Simulation summary

a (100)-oriented In$_3$AsS$_2$ surface in #71 (7.9 Å thick) was studied in HSE06 hybrid DFT, where its computed bandgap equals 0.00 eV.